Calculated properties

1. ZrAgIn2 intermetallic in P4/mmm, No. 123: r²SCAN average energy of a set of vacancies 1.39 eV
2. yttrium gold germanide (Y2AuGe) in Amm2, No. 38: r²SCAN average energy of a set of vacancies 1.97 eV
3. BaCu9Ga4 intermetallic in I4/mcm, No. 140: r²SCAN average energy of a set of vacancies 0.88 eV
4. TaRh intermetallic in P4/mmm, No. 123: r²SCAN average energy of a set of vacancies 2.22 eV